Computed values

an adlayer of iPr-dad on Al-terminated NiAl(100) (1.49 nm² cell, iPr-dad: 1,4-diisopropyl-1,4-diazabutadiene) was studied in rev-vdW-DF2, where its work function (0.7 per nm²) equals 3.42 eV, its mean Bader charge per adsorbate (0.7 per nm²) equals -1.84 e, its work function (1.3 per nm²) equals 2.89 eV, its mean Bader charge per adsorbate (1.3 per nm²) equals -1.88 e, its work function (2.0 per nm²) equals 2.48 eV and its mean Bader charge per adsorbate (2.0 per nm²) equals -1.90 e.
Within r²SCAN with HSE06 band edges, Gd on Al's site in InAl3P4 (P-43m) (an ordered alloy, with the pure elements as reservoirs) (remark: not converged with the cell's size; the guest's 4f shell is frozen; not checked against measurements) is found to have a formation energy with Fermi level in mid gap of -0.16 eV and a most stable charge with Fermi level in mid gap of 0.00 e.
Within transition-state theory on HSE06-D3(BJ)//r²SCAN+rVV10, the reaction O-Ti(C5Me5)(OMe)2* + O3 → O-Ti(OMe)2(C5Me5O3)* (oxidant's insertion; following O-H* + Ti(C5Me5)(OMe)3 → O-Ti(C5Me5)(OMe)2* + MeOH; the grafted Ti is bonded to one O of the surface) on OH-terminated α-cristobalite SiO<sub>2</sub>(101), 4.9 single SiOH/nm² (in-plane supercell area 1.63 nm²) (remark: not checked against measurements; one determinant describes ozone poorly) is found to have a log10 of the rate of crossing the barrier in s⁻¹ (from the gas at 1 Torr, per free site, 100 °C) of -2.7, a log10 of the rate of crossing the barrier in s⁻¹ (from the gas at 1 Torr, per free site, 200 °C) of -1.8, a log10 of the rate of crossing the barrier in s⁻¹ (from the gas at 1 Torr, per free site, 300 °C) of -1.2 and a log10 of the rate of crossing the barrier in s⁻¹ (from the gas at 1 Torr, per free site, 400 °C) of -0.7.
Within PBE0-D3(BJ)//ωB97X-D3(BJ), the reaction of SiHF<sub>2</sub>N(CH<sub>3</sub>)<sub>2</sub> with HF to form SiF<sub>3</sub>N(CH<sub>3</sub>)<sub>2</sub> and H<sub>2</sub> in the gas phase is found to have a reaction enthalpy at 298 K of -134.3 kJ/mol.
Within r²SCAN on HSE06 geometries, a Hf–Hf defect pair (Hf<sub>La</sub>–Hf<sub>La</sub>) in hexagonal La<sub>2</sub>O<sub>3</sub> (charge +1, spin 1/2, about C1 symmetry, nucleus: La with 7 O at 2.40 to 2.85 Å, 5.08 Å from the atom with the most spin) (remark: this charge is never the stable one) is found to have a net spin on the atom (in its Voronoi cell) of 0.053 electrons.
The O atom (of those within 4 Å) whose 1s level changes most at an O vacancy (charge +2) in amorphous ternary oxide containing indium and zinc in a mole ratio of 1 to 3 was studied in r²SCAN with a full core hole (remark: such values missed their lab check; a learned potential made the glass; some sites include a lasting rearrangement of the glass), where its scatter (1σ) of the shift of the centroid of the O K-edge absorption (over 34 sites) equals 0.29 eV, its shift of the centroid of the O K-edge absorption (relative to the same atom without the defect, mean over the 8 sites where it's bonded to 2 In and 2 Zn) equals -0.01 eV, its shift of the centroid of the O K-edge absorption (relative to the same atom without the defect, mean over the 14 sites where it's bonded to 1 In and 3 Zn) equals -0.01 eV and its shift of the centroid of the O K-edge absorption (relative to the same atom without the defect, mean over the 8 sites where it's bonded to 4 Zn) equals -0.10 eV.
Within binary-encounter-Bethe (BEB) theory on G0W0 levels//ωB97X-D3(BJ), gaseous BH(NMe3) (name: hydrido(trimethylamine)boron) (remark: this method missed its lab check; a ground state's spin is unsure) is found to have a peak total electron-impact ionization cross section of 14.8 Å².
Within r2SCAN, diffusion of Zn along the (11-24)[1-100] symmetric tilt GB in hcp Ru (remark: this method missed its lab check) is found to have an energy of the substitutional Zn above the most stable state of Zn there of 0.00 eV, an energy of the pair of substitutional Zn and a vacancy on Ru sites above the most stable state of Zn there of 1.48 eV and an energy of the Zn interstitial or interstitialcy above the most stable state of Zn there of 0.77 eV.
wurtzite AlN with Ca on 4.17% of the cation sites and Ge on 4.17% of the cation sites (stress-free, one quasi-random Al44Ca2Ge2N48 cell, lowest unconstrained path found for polarization reversal in 48 formula units) was studied in HSE06 on r²SCAN+rVV10 geometries (remark: not checked against measurements), where its switching barrier equals 84.8 meV per formula unit.
Within rev-vdW-DF2//r²SCAN+rVV10, InMe3 adsorbed on GaAs(110), with one OH on each top Ga and one H on each top As (coverage 0.74 per nm², reacted: split into InC2H8O (with H2O from the surface, unbound) and CH3 (on Ga), 1 In-C bond opened) (remark: not checked against measurements; the surface is metastable, as it has a lower form; other products may be lower) is found to have a reactive adsorption energy from the gas (negative if exothermic) of -1.67 eV.
cleavage of the Si-Si linkage in the Si cluster model SiH<sub>3</sub>-SiH<sub>3</sub> by H2O in aqueous solution (cluster-continuum, 1 added explicit waters, pure H2O, direct pathway without adduct intermediate) was studied in r²SCAN-D4/SMD//B3LYP-D4 (remark: this method missed its lab check; the change with temperature is unreliable), where its log10 of the Eyring rate per bond in s⁻¹ (80 °C, in pure water) equals -10.3 and its log10 of the Eyring rate per bond in s⁻¹ (160 °C, in pure water) equals -7.1.
Within r²SCAN+rVV10, Si(OEt)4 adsorbed on fluorinated bixbyite In2O3(111), with 3.4 bridging F per nm² (adsorbed as the whole molecule, 0.56 per square nanometre) (remark: a bond of the surface opens) is found to have a deformation energy of the surface of 0.64 eV, a deformation energy of the adsorbate of 2.76 eV, an interaction energy of the deformed adsorbate and surface of -5.68 eV and a nonlocal dispersion term of the adsorption energy of -0.86 eV.
SiH(CH<sub>3</sub>)<sub>3</sub>(ads) → Si(CH<sub>3</sub>)<sub>3</sub>(ads) + H(ads) on the Ni(111) surface was studied in harmonic transition-state theory on RPBE//rev-vdW-DF2 (remark: the path may rise further; it probably has a faster way to split; only an estimate, as no saddle converged; the reactant is unbound in this method, so this means little), where its log10 of the forward rate constant in s⁻¹ (200 °C) equals 7.2, its log10 of the forward rate constant in s⁻¹ (300 °C) equals 8.0 and its log10 of the forward rate constant in s⁻¹ (400 °C) equals 8.6.
Within DD-r²SCAN, a C-on-Al substitution in AlN (total spin moment of 1 μB in the -2 charge state and 0 μB in the -3 charge state, with a metastable structure in the -2 charge state) (remark: one charge is never the lowest (negative U); such barriers missed their lab check, and real ones can be far lower) is found to have a classical capture barrier from the configuration-coordinate curves (electron capture at charge -2) of 0.02 eV and a Marcus capture barrier (electron capture at charge -2) of 0.03 eV.
Within r²SCAN+rVV10, tetragonal (P42/nmc) Hf0.5Zr0.5O2 with Sn on 6.25% of the cation sites (clamped to the polar phase's (111) plane at +2% biaxial strain, in its own lowest orientation, one quasi-random Hf15Zr15Sn2O64 cell) (remark: the tetragonal cell is distorted, and is tetragonal only on average) is found to have a mean Bader charge of Sn of 2.60 e, a mean Bader charge of Hf of 2.73 e, a mean Bader charge of Zr of 2.70 e and a mean Bader charge of O of -1.35 e.
the reaction AlI3* → AlI2* + I* on Al-terminated γ-TiAl(110) precovered with 3.7 CH3CH(CH3)O per nm² (slab cell with a surface area of 1.37 nm²) was studied in harmonic transition-state theory on RPBE//rev-vdW-DF2 (remark: the saddle has no imaginary mode on a rigid slab; the layer rearranges into a higher form than its reference, and a lower one may exist; the search may have missed a lower arrangement of the layer; the barrier may be too low, as DFT didn't follow the whole path; any barrier to entering the layer is left out; an earlier saddle may be higher; may be too fast, as any rise to the separated fragments isn't counted), where its log10 of the reaction probability per collision from the gas (300 °C, if the layer doesn't block it) equals -24.0.